Simulation summary

With DFT-PBEsol, we obtain for ZrO2 (polar orthorhombic, Pca2_1) co-doped with Al on 6.25% and Gd on 6.25% of cation sites, with charge-compensating vacancies on 3.12% of the O sublattice (zero external stress, one Zr28Al2Gd2O62 SQS supercell, one domain, index 1 for the long axis and 3 for the polar axis, pointing along P relative to fluorite) (remark: not checked against measurements; a more distorted form of the stress-free polar phase is lower) a stiffness matrix element C11 of 293 GPa, a stiffness matrix element C22 of 346 GPa, a stiffness matrix element C33 of 325 GPa, a stiffness matrix element C23 of 119 GPa, a stiffness matrix element C13 of 100 GPa and a stiffness matrix element C12 of 129 GPa. Calculations on Y/Ta co-substituted Pca2₁ Hf0.5Zr0.5O2 (Y on 3.12% of cation sites, Ta on 3.12% of cation sites) (zero external stress, one Hf15Zr15YTaO64 SQS supercell, one domain, index 1 for the long axis and 3 for the polar axis, pointing along P relative to fluorite) with DFT-r2SCAN (remark: not checked against measurements) yield a stiffness matrix element C11 of 357 GPa, a stiffness matrix element C22 of 398 GPa, a stiffness matrix element C33 of 388 GPa, a stiffness matrix element C23 of 128 GPa, a stiffness matrix element C13 of 103 GPa and a stiffness matrix element C12 of 137 GPa. With r2SCAN+rVV10, we obtain for AlN (wurtzite), La content 33.3% of cation sites ((0001) film, +3% biaxial strain, one Al32La16N48 SQS, single-domain) (remark: not checked against measurements) a stiffness matrix element C11 of 159 GPa, a stiffness matrix element C12 of 84 GPa, a stiffness matrix element C13 of 98 GPa, a stiffness matrix element C33 of 221 GPa and a stiffness matrix element C44 of 52 GPa. Calculations on (B, Gd)-codoped w-AlN with B on 4.17% and Gd on 4.17% of cation sites (fully relaxed, single Al44B2Gd2N48 SQS, single domain) with DFT-PBEsol (remark: not checked against measurements) yield a stiffness matrix element C11 of 355 GPa, a stiffness matrix element C12 of 136 GPa, a stiffness matrix element C13 of 113 GPa, a stiffness matrix element C33 of 340 GPa and a stiffness matrix element C44 of 103 GPa. With DFT-PBEsol, we obtain for La-doped wurtzite AlN with La on 16.7% of cation sites, filling adjacent (0001) planes one after another (relaxed lattice, Al40La8N48 simulation cell, single ferroelectric domain) (remark: not checked against measurements) a stiffness matrix element C11 of 267 GPa, a stiffness matrix element C12 of 116 GPa, a stiffness matrix element C13 of 103 GPa, a stiffness matrix element C33 of 266 GPa and a stiffness matrix element C44 of 19 GPa. With DFT-r2SCAN, we obtain for polar Pca2₁ HfO2 containing Mg on 3.12% of cation sites together with compensating O-site vacancies on 1.56% of O sites ((001) thin film under -1% epitaxial strain, equal biaxial, one Hf31MgO63 SQS supercell, single-domain, Cartesian 1 along the longest lattice vector of the polar cell, 3 along +P with fluorite as the zero of polarization) (remark: not checked against measurements) a stiffness matrix element C11 of 414 GPa, a stiffness matrix element C22 of 410 GPa, a stiffness matrix element C33 of 421 GPa, a stiffness matrix element C23 of 141 GPa, a stiffness matrix element C13 of 124 GPa and a stiffness matrix element C12 of 168 GPa. Calculations on Lu/Ta co-substituted Pca2₁ HfO2 (Lu on 12.5% of cation sites, Ta on 12.5% of cation sites) (zero external stress, one Hf24Lu4Ta4O64 SQS supercell, one domain, index 1 for the long axis and 3 for the polar axis, pointing along P relative to fluorite) with r2SCAN+rVV10 (remark: not checked against measurements) yield a stiffness matrix element C11 of 384 GPa, a stiffness matrix element C22 of 403 GPa, a stiffness matrix element C33 of 388 GPa, a stiffness matrix element C23 of 130 GPa, a stiffness matrix element C13 of 113 GPa and a stiffness matrix element C12 of 149 GPa. Calculations on polar Pca2₁ HfO2 containing La on 6.25% of cation sites together with compensating O-site vacancies on 1.56% of O sites ((001) thin film under -1% epitaxial strain, equal biaxial, one Hf30La2O63 SQS supercell, single-domain, Cartesian 1 along the longest lattice vector of the polar cell, 3 along +P with fluorite as the zero of polarization) with DFT-PBEsol (remark: not checked against measurements) yield a stiffness matrix element C11 of 387 GPa, a stiffness matrix element C22 of 366 GPa, a stiffness matrix element C33 of 379 GPa, a stiffness matrix element C23 of 133 GPa, a stiffness matrix element C13 of 126 GPa and a stiffness matrix element C12 of 160 GPa. Calculations on (Mg, Si)-codoped w-AlN with Mg on 16.7% and Si on 16.7% of cation sites ((0001) film, -3% biaxial strain, one Al32Mg8Si8N48 SQS, single-domain) with DFT-PBEsol (remark: not checked against measurements) yield a stiffness matrix element C11 of 399 GPa, a stiffness matrix element C12 of 170 GPa, a stiffness matrix element C13 of 109 GPa, a stiffness matrix element C33 of 399 GPa and a stiffness matrix element C44 of 89 GPa. With r2SCAN+rVV10, we obtain for wurtzite Al0.75Sc0.25N with Zn on 8.33% of the cation sites and Si on 8.33% of the cation sites (stress-free, one quasi-random Al28Sc12Si4Zn4N48 cell, single domain) (remark: not checked against measurements) a stiffness matrix element C11 of 322 GPa, a stiffness matrix element C12 of 148 GPa, a stiffness matrix element C13 of 127 GPa, a stiffness matrix element C33 of 256 GPa and a stiffness matrix element C44 of 99 GPa. Calculations on (Ca, Ti)-codoped w-AlN with Ca on 16.7% and Ti on 16.7% of cation sites ((0001) film, 0% biaxial strain, one Al32Ca8Ti8N48 SQS, single-domain) with DFT-PBEsol (remark: not checked against measurements) yield a stiffness matrix element C11 of 272 GPa, a stiffness matrix element C12 of 131 GPa, a stiffness matrix element C13 of 113 GPa, a stiffness matrix element C33 of 222 GPa and a stiffness matrix element C44 of 79 GPa. With DFT-r2SCAN, we obtain for ZrO2 (polar orthorhombic, Pca2_1) co-doped with La on 6.25% and Al on 6.25% of cation sites, with charge-compensating vacancies on 3.12% of the O sublattice (zero external stress, one Zr28La2Al2O62 SQS supercell, one domain, index 1 for the long axis and 3 for the polar axis, pointing along P relative to fluorite) (remark: not checked against measurements; the polar phase is strongly distorted) a stiffness matrix element C11 of 274 GPa, a stiffness matrix element C22 of 327 GPa, a stiffness matrix element C33 of 362 GPa, a stiffness matrix element C23 of 121 GPa, a stiffness matrix element C13 of 100 GPa and a stiffness matrix element C12 of 110 GPa. Calculations on polar Pca2₁ Hf0.5Zr0.5O2 containing Tb on 12.5% of cation sites together with compensating O-site vacancies on 3.12% of O sites (zero external stress, one Hf14Zr14Tb4O62 SQS supercell, one domain, index 1 for the long axis and 3 for the polar axis, pointing along P relative to fluorite) with DFT (LDA) (remark: not checked against measurements) yield a stiffness matrix element C11 of 352 GPa, a stiffness matrix element C22 of 389 GPa, a stiffness matrix element C33 of 390 GPa, a stiffness matrix element C23 of 142 GPa, a stiffness matrix element C13 of 134 GPa and a stiffness matrix element C12 of 160 GPa. With DFT-r2SCAN, we obtain for AlN (wurtzite), Sc content 16.7% of cation sites ((0001) film, +1% biaxial strain, one Al40Sc8N48 SQS, single-domain) (remark: not checked against measurements) a stiffness matrix element C11 of 339 GPa, a stiffness matrix element C12 of 133 GPa, a stiffness matrix element C13 of 120 GPa, a stiffness matrix element C33 of 260 GPa and a stiffness matrix element C44 of 116 GPa. With DFT-r2SCAN, we obtain for (Mg, Zr)-codoped w-AlN with Mg on 8.33% and Zr on 8.33% of cation sites ((0001) film, +1% biaxial strain, one Al40Mg4Zr4N48 SQS, single-domain) (remark: not checked against measurements) a stiffness matrix element C11 of 338 GPa, a stiffness matrix element C12 of 127 GPa, a stiffness matrix element C13 of 112 GPa, a stiffness matrix element C33 of 277 GPa and a stiffness matrix element C44 of 113 GPa. Calculations on polar Pca2₁ HfO2 containing Fe on 12.5% of cation sites together with compensating O-site vacancies on 3.12% of O sites (zero external stress, one Hf28Fe4O62 SQS supercell, one domain, index 1 for the long axis and 3 for the polar axis, pointing along P relative to fluorite) with r2SCAN+rVV10 (remark: not checked against measurements) yield a stiffness matrix element C11 of 320 GPa, a stiffness matrix element C22 of 369 GPa, a stiffness matrix element C33 of 371 GPa, a stiffness matrix element C23 of 122 GPa, a stiffness matrix element C13 of 88 GPa and a stiffness matrix element C12 of 120 GPa. Calculations on polar Pca2₁ Hf0.5Zr0.5O2 containing In on 12.5% of cation sites together with compensating O-site vacancies on 3.12% of O sites (zero external stress, one Hf14Zr14In4O62 SQS supercell, one domain, index 1 for the long axis and 3 for the polar axis, pointing along P relative to fluorite) with DFT-PBEsol (remark: not checked against measurements) yield a stiffness matrix element C11 of 309 GPa, a stiffness matrix element C22 of 365 GPa, a stiffness matrix element C33 of 371 GPa, a stiffness matrix element C23 of 130 GPa, a stiffness matrix element C13 of 105 GPa and a stiffness matrix element C12 of 132 GPa. Calculations on wurtzite-type AlN with La substituting 8.33% of the cations in c-axis-oriented columns (relaxed lattice, Al44La4N48 simulation cell, single ferroelectric domain) with DFT-r2SCAN (remark: not checked against measurements) yield a stiffness matrix element C11 of 343 GPa, a stiffness matrix element C12 of 135 GPa, a stiffness matrix element C13 of 95 GPa, a stiffness matrix element C33 of 389 GPa and a stiffness matrix element C44 of 98 GPa. With DFT-HSE06, we obtain for Sn-doped polar orthorhombic Hf0.5Zr0.5O2 (Pca2₁) with Sn on 18.8% of cation sites (zero external stress, one Hf13Zr13Sn6O64 SQS supercell, one domain, index 1 for the long axis and 3 for the polar axis, pointing along P relative to fluorite) (remark: not checked against measurements) a stiffness matrix element C11 of 109 GPa, a stiffness matrix element C22 of 361 GPa, a stiffness matrix element C33 of 337 GPa, a stiffness matrix element C23 of 101 GPa, a stiffness matrix element C13 of -16 GPa and a stiffness matrix element C12 of 48 GPa. Calculations on polar orthorhombic (Pca21) Hf0.5Zr0.5O2 with Sr on 3.12% of the cation sites and compensating vacancies on 1.56% of the O sites ((111) film at -3% biaxial strain, one quasi-random Zr16Hf15SrO63 cell, single domain, axis 1 the long one and 3 along the polarization as counted from fluorite) with DFT-r2SCAN (remark: not checked against measurements) yield a stiffness matrix element C11 of 415 GPa, a stiffness matrix element C22 of 391 GPa, a stiffness matrix element C33 of 377 GPa, a stiffness matrix element C23 of 129 GPa, a stiffness matrix element C13 of 135 GPa and a stiffness matrix element C12 of 171 GPa. With DFT-r2SCAN, we obtain for GaN (wurtzite), In content 16.7% of cation sites ((0001) film, -1% biaxial strain, one Ga40In8N48 SQS, single-domain) (remark: not checked against measurements) a stiffness matrix element C11 of 344 GPa, a stiffness matrix element C12 of 142 GPa, a stiffness matrix element C13 of 101 GPa, a stiffness matrix element C33 of 378 GPa and a stiffness matrix element C44 of 85 GPa. Calculations on w-Al0.67Sc0.33N with Be at 12.5% of the metal sites and charge-balancing vacancies at 4.17% of the N sites (fully relaxed, single Al26Sc16Be6N46 SQS, single domain) with DFT-HSE06 (remark: not checked against measurements) yield a stiffness matrix element C11 of 274 GPa, a stiffness matrix element C12 of 139 GPa, a stiffness matrix element C13 of 121 GPa, a stiffness matrix element C33 of 174 GPa and a stiffness matrix element C44 of 99 GPa. Calculations on non-centrosymmetric orthorhombic HfO2 (Pca2_1) with a cation-site Al fraction of 12.5%, a compensating O-site vacancy fraction of 3.12% and dopant clustering on adjacent sites (mechanically free, Hf28Al4O62 cell, monodomain, long axis as 1, polarization as 3, sign of P taken from the fluorite reference) with DFT (LDA) (remark: not checked against measurements) yield a stiffness matrix element C11 of 336 GPa, a stiffness matrix element C22 of 374 GPa, a stiffness matrix element C33 of 374 GPa, a stiffness matrix element C23 of 129 GPa, a stiffness matrix element C13 of 108 GPa and a stiffness matrix element C12 of 139 GPa. With DFT-r2SCAN, we obtain for polar Pca2₁ HfO2 containing Sc on 12.5% of cation sites together with compensating O-site vacancies on 3.12% of O sites ((111) thin film under 0% epitaxial strain, equal biaxial, one Hf28Sc4O62 SQS supercell, single-domain, Cartesian 1 along the longest lattice vector of the polar cell, 3 along +P with fluorite as the zero of polarization) (remark: not checked against measurements) a stiffness matrix element C11 of 364 GPa, a stiffness matrix element C22 of 396 GPa, a stiffness matrix element C33 of 396 GPa, a stiffness matrix element C23 of 128 GPa, a stiffness matrix element C13 of 106 GPa and a stiffness matrix element C12 of 140 GPa.